Simulation summary

Ba5Bi4 [No. 64]; CHGNet 0.3.0 (machine-learned potential); volume: 45 Å^3/atom